Computed values

orthorhombic Ce3AlS6 in No. 36 by r2SCAN shifted to the HSE06 gap -> long-wavelength limit of the optical refractive index n_∞ 2.22, electronic dielectric constant 4.92, refractive index n (λ = 589 nm) 2.30, optical anisotropy Δn in the long-wavelength limit 0.036, optical birefringence at 589 nm 0.044, lowest photon energy with direct absorption coefficient α_dir ≥ 1 μm⁻¹ 2.76 eV
tetragonal Ba11(CN2)2N6 in No. 136 by r2SCAN shifted to the HSE06 gap -> long-wavelength limit of the optical refractive index n_∞ 2.45, electronic dielectric constant 5.98, refractive index n (λ = 589 nm) 2.91, optical anisotropy Δn in the long-wavelength limit 0.091, optical birefringence at 589 nm 0.254, lowest photon energy with direct absorption coefficient α_dir ≥ 1 μm⁻¹ 1.67 eV
trigonal PtP2O6F2 in No. 147 by r2SCAN+rVV10 shifted to the HSE06 gap -> long-wavelength limit of the optical refractive index n_∞ 1.79, electronic dielectric constant 3.20, refractive index n (λ = 589 nm) 1.83, optical anisotropy Δn in the long-wavelength limit 0.091, optical birefringence at 589 nm 0.105, Abbe's number 30
C6H6ClNO2 in P21/m by r2SCAN+rVV10 shifted to the HSE06 gap -> long-wavelength limit of the optical refractive index n_∞ 1.73, electronic dielectric constant 2.98, refractive index n (λ = 589 nm) 1.77, optical anisotropy Δn in the long-wavelength limit 0.370, optical birefringence at 589 nm 0.411, Abbe's number 25